DFT results

1. LaNi<sub>2</sub>H<sub>6</sub> in No. 191: DFT (r2SCAN) total magnetic moment per atom 0.00 μB per atom
2. Sc<sub>5</sub>Ta<sub>2</sub>N<sub>8</sub> in No. 71: DFT (r2SCAN) total magnetic moment per atom 0.00 μB per atom
3. KSc<sub>28</sub>As<sub>24</sub>Te<sub>8</sub> in No. 164: r²SCAN+rVV10 total magnetic moment per atom 0.00 μB per atom
4. V<sub>2</sub>Ni<sub>3</sub>Si in No. 194: DFT (r2SCAN) total magnetic moment per atom 0.65 μB per atom
5. HfTi<sub>2</sub>VO<sub>6</sub> in No. 146: DFT (r2SCAN) total magnetic moment per atom 0.10 μB per atom
6. ordered Hg<sub>0.5</sub>Zn<sub>0.5</sub>Sn<sub>0.75</sub>Ge<sub>0.25</sub>P<sub>2</sub> in No. 81: r²SCAN+rVV10 total magnetic moment per atom 0.00 μB per atom
7. Zn<sub>4</sub>HfTe<sub>6</sub> in No. 164: DFT (r2SCAN) total magnetic moment per atom 0.00 μB per atom
8. Ba<sub>4</sub>PtSe<sub>3</sub> in No. 139: r²SCAN+rVV10 total magnetic moment per atom 0.00 μB per atom
9. TiW2Co9 in R-3m: DFT (r2SCAN) total magnetic moment per atom 0.39 μB per atom
10. NbNiSe<sub>2</sub> in No. 53: r²SCAN+rVV10 total magnetic moment per atom 0.00 μB per atom
11. La4CuAl3O12 in P-1: DFT (r2SCAN) total magnetic moment per atom 0.00 μB per atom
12. InAl3O6 in Pna21: DFT (r2SCAN) total magnetic moment per atom 0.00 μB per atom
13. ordered ZrNbSi<sub>2</sub>SbSe<sub>0.75</sub>S<sub>0.25</sub> in No. 99: DFT (r2SCAN) total magnetic moment per atom 0.00 μB per atom
14. Ca<sub>3</sub>Cu<sub>4</sub>WO<sub>8</sub> in No. 166: hybrid DFT (HSE06) total magnetic moment per atom 0.00 μB per atom
15. L12 ScPt<sub>3</sub>: MS2 total magnetic moment per atom 0.00 μB per atom
16. LiY<sub>7</sub>Ni<sub>7</sub>CrF<sub>40</sub> in No. 1: r²SCAN+U (remark: the magnetic order is undecided) total magnetic moment per atom 0.00 μB per atom
17. Li<sub>2</sub>CoO<sub>3</sub> in No. 12: r²SCANh total magnetic moment per atom 0.00 μB per atom
18. K2Na4(O2)3 in Pbca: r²SCAN+rVV10 total magnetic moment per atom 0.00 μB per atom
19. CsBa6Zr7O21 in R-3: DFT (r2SCAN) total magnetic moment per atom 0.03 μB per atom
20. ReGaSi in No. 43: DFT (r2SCAN) total magnetic moment per atom 0.00 μB per atom
21. Ra<sub>3</sub>Mo<sub>2</sub>O<sub>9</sub> in No. 166: r²SCAN+U total magnetic moment per atom 0.00 μB per atom
22. La<sub>4</sub>Zn<sub>2</sub>TaVO<sub>12</sub> in No. 2: r²SCAN+U (remark: the magnetic order is undecided) total magnetic moment per atom 0.10 μB per atom
23. ZnScZr<sub>2</sub>N<sub>2</sub> in No. 194: DFT (r2SCAN) total magnetic moment per atom 0.00 μB per atom
24. Ti6Ru6OsAl in R-3m: DFT (r2SCAN) total magnetic moment per atom 0.00 μB per atom